r2SCAN gives UCsO3Cl in C2/m a magnetic moment of 0.0 μ_B/atom.
PBE gives Be2Re in P6_3/mmc a magnetic moment of 0.0 μ_B/atom.